Computed values

Task: estimate the r2SCAN+rVV10 with HSE06 band edges result for Imm2 Cu2GeTe3(101) on P-3m1 CaCd2As2(0001) (remark: this method failed a lab check: a barrier's change between two metals on one substrate).
Answer: n-type barrier height 0.44 eV and p-type barrier height 0.46 eV

Q: What does r2SCAN+rVV10 with HSE06 band edges give for the Pd(111)/WO₃(1̄01) (monoclinic tungsten trioxide type) interface?
A: The n-type barrier height is 0.10 eV.

Task: estimate the r2SCAN with HSE06 band edges result for TiGa3 on diamond(110) (remark: this method failed its lab check).
Answer: n-type barrier height 4.32 eV and p-type barrier height 0.98 eV

Task: estimate the r2SCAN with HSE06 band edges result for the InGaP₂(110)/Os interface (remark: this method failed a lab check: a barrier's change between two contacts on one III–V crystal; this method failed a lab check: a barrier's change between two nitrides or other such compounds on Si or Ge).
Answer: n-type barrier height 0.44 eV and p-type barrier height 1.30 eV

Q: What does r2SCAN with HSE06 band edges give for Mo3S4 on 6H-SiC(000-1) (remark: this method failed its lab check)?
A: The n-type barrier height is 1.40 eV and the p-type barrier height is 1.51 eV.

Q: What does r2SCAN with HSE06 band edges give for the InP(100)/RhO₂ interface (remark: this method failed its lab check)?
A: The n-type barrier height is -0.03 eV and the p-type barrier height is 1.37 eV.

Task: estimate the r2SCAN with HSE06 band edges result for TiCo2Ga on β-Ga2O3(100) (remark: this method failed its lab check).
Answer: n-type barrier height 0.10 eV and p-type barrier height 4.08 eV

Task: estimate the r2SCAN with HSE06 band edges result for Ru2B3 on Si(111) (remark: this method failed its lab check).
Answer: n-type barrier height 0.87 eV and p-type barrier height 0.25 eV

Task: estimate the r2SCAN+rVV10 with HSE06 band edges result for Pnma TiSi(210)/Pca2₁ HfO₂(100) (remark: this method failed a lab check: a barrier's change between two metals on one substrate).
Answer: n-type barrier height 1.95 eV and p-type barrier height 4.09 eV

Task: estimate the r2SCAN with HSE06 band edges result for the InGaP₂(110)/Nb₃Ga interface (remark: this method failed its lab check).
Answer: n-type barrier height 0.67 eV and p-type barrier height 1.07 eV

Q: What does r2SCAN+rVV10 with HSE06 band edges give for single-layer GeSe in contact with Zn(0001) (remark: this method failed a lab check: a barrier's change between two contacts, against spectra)?
A: The n-type barrier height is 0.764 eV and the p-type barrier height is 1.107 eV.

Q: What does r2SCAN+rVV10 with HSE06 band edges give for Pnma NiGe(101)/P6₃mc CdSe(112̄0) (remark: this method failed a lab check: a barrier's change between two metals on one substrate)?
A: The n-type barrier height is 0.15 eV and the p-type barrier height is 1.30 eV.

Q: What does r2SCAN+rVV10 with HSE06 band edges give for Pm3̄m NiAl(110)/C2/m GaTe(201̄) (remark: this method failed a lab check: a barrier's change between two metals on one substrate)?
A: The n-type barrier height is 0.76 eV and the p-type barrier height is 0.89 eV.

Task: estimate the r2SCAN with HSE06 band edges result for the c-BN(001)/ZrPt₃ interface (remark: this method failed its lab check).
Answer: n-type barrier height 3.76 eV and p-type barrier height 2.02 eV

Task: estimate the r2SCAN+rVV10 with HSE06 band edges result for the Os(0001)/ZnTiO₃(0001) (ilmenite type) interface.
Answer: n-type barrier height 2.15 eV

Q: What does r2SCAN with HSE06 band edges give for the 4H-SiC(0001̄)/TiZn₂ interface (remark: this method failed its lab check)?
A: The n-type barrier height is 1.05 eV and the p-type barrier height is 2.08 eV.

Task: estimate the r2SCAN with HSE06 band edges result for the GaSb(100)/Os interface (remark: this method failed a lab check: a barrier's change between two contacts on one III–V crystal; this method failed a lab check: a barrier's change between two nitrides or other such compounds on Si or Ge).
Answer: n-type barrier height 0.34 eV and p-type barrier height 0.20 eV

Task: estimate the r2SCAN with HSE06 band edges result for the 6H-SiC(0001̄)/Cu₂As interface (remark: this method failed its lab check).
Answer: n-type barrier height 1.42 eV and p-type barrier height 1.49 eV

Q: What does HSE06 give for O_As at the Pt(001)/GaAs(001) interface (1.56×10¹⁴ per cm²) (remark: a lone dopant may differ; an idealized interface; the same calculation in r2SCAN failed its lab check on Si and Ge)?
A: The electron SBH is 0.57 eV and the p-type Schottky barrier height is 0.78 eV.

Q: What does r2SCAN with hybrid band edges give for single-layer WS₂ covered by a-Er₀.₇Si₀.₃O₁.₆₅ (remark: a learned potential made the glass; this method failed its lab check; 4f levels left out)?
A: The conduction-band edge of the insulator above that of the semiconductor is 2.783 eV and the valence-band edge of the semiconductor above that of the insulator is 1.609 eV.

Task: estimate the r2SCAN+rVV10 with HSE06 band edges result for I4/mcm Ta2Ni(211) on I4/mmm Ba2PbO4(001) (remark: this method failed a lab check: a barrier's change between two metals on one substrate).
Answer: n-type barrier height -0.38 eV and p-type barrier height 2.79 eV

Task: estimate the r2SCAN with HSE06 band edges result for Mo2S3 on SiGe(110) (remark: this method failed its lab check).
Answer: n-type barrier height 0.58 eV and p-type barrier height 0.46 eV

Q: What does r2SCAN with HSE06 band edges give for the GaN(101̄0)/Ta₂Si interface (remark: this method failed its lab check)?
A: The n-type barrier height is 0.73 eV and the p-type barrier height is 2.42 eV.

Task: estimate the r2SCAN+rVV10 with HSE06 band edges result for Fm3̄m PtSn₂(111)/P4̄m2 InGaP₂(100) [zincblende (110)] (remark: this method failed a lab check: a barrier's change between two metals on one substrate).
Answer: n-type barrier height 1.10 eV and p-type barrier height 0.68 eV

Task: estimate the r2SCAN+rVV10 with HSE06 band edges result for Pm3̄m NiAl(110)/Fdd2 Ba₃P₄(010) (remark: this method failed a lab check: a barrier's change between two metals on one substrate).
Answer: n-type barrier height 0.63 eV and p-type barrier height 0.44 eV

Q: What does r2SCAN with HSE06 band edges give for MoN on diamond(001) (remark: this method failed its lab check)?
A: The n-type barrier height is 3.84 eV and the p-type barrier height is 1.45 eV.

Q: What does r2SCAN+rVV10 with HSE06 band edges give for single-layer HfS₂ in contact with TiS₂ (remark: this method failed a lab check: a barrier's change between two contacts, against spectra)?
A: The n-type barrier height is 0.935 eV and the p-type barrier height is 1.119 eV.

Q: What does r2SCAN+rVV10 with HSE06 band edges give for Cmcm HfTe₅(010)/P6₃/mmc YSF(0001) (remark: this method failed a lab check: a barrier's change between two metals on one substrate)?
A: The n-type barrier height is 2.23 eV and the p-type barrier height is 1.30 eV.

Task: estimate the r2SCAN+rVV10 with HSE06 band edges result for Pm3̄m LaCd(100)/I4̄ ZnAl₂Te₄(100) (remark: this method failed a lab check: a barrier's change between two metals on one substrate).
Answer: n-type barrier height 0.83 eV and p-type barrier height 1.36 eV

Task: estimate the r2SCAN with hybrid band edges result for amorphous BaO on InAs (remark: a learned potential made the glass; this method failed its lab check).
Answer: conduction-band edge of the insulator above that of the semiconductor 2.493 eV and valence-band edge of the semiconductor above that of the insulator 0.967 eV

Q: What does r2SCAN give for Se impurity on the Si site at the interface between C54-phase TiSi₂(311) and Si(111) (1.3×10¹⁴ per cm²) (remark: an idealized interface; this method failed its lab check)?
A: The electron SBH is 0.27 eV and the p-type Schottky barrier height is 0.51 eV.

Task: estimate the r2SCAN with HSE06 band edges result for the N-terminated diamond(100)/FeNi interface (remark: this method failed its lab check).
Answer: n-type barrier height 2.96 eV and p-type barrier height 2.34 eV